Calculated properties

Crystal	Method	Remark	Result
the reaction cyclo[C(CH2CH3)CH2CH2CH2CH2CH]* → cyclo[C(CH2CH3)CH2CH2CH2CHCH]* + H* on Mo(111)	RPBE//rev-vdW-DF2	the reactant is unbound in this method, so this means little	activation barrier from the adsorbed reactant 0.21 eV
surface reaction RuOF₂_ads → RuOF_ads + F_ads on single-crystal Ru(0001)	rev-vdW-DF2	this method missed its lab check	activation barrier from the adsorbed reactant 0.21 eV; energy of the transition state relative to the gas-phase reactant -4.01 eV